Compound, Symmetry, Functional, Result
NbO₃Y, Pnma, r2SCAN, ΔHf -3.05 eV/atom
AuRhO2, R-3m, r2SCANh, calculated energy band gap 1.46 eV
AgCu₂In₃, Fmm2, r2SCAN, mass per unit volume 8.67 g/cm³; E_compound − E_competing phases 77 meV per atom; cohesive energy (E_coh) 2.96 eV/atom; electronic density of states at the Fermi level N(EF) 0.29 per eV per atom
Ni₂Pt₃, I4/mmm, r2SCAN, compression modulus 240 GPa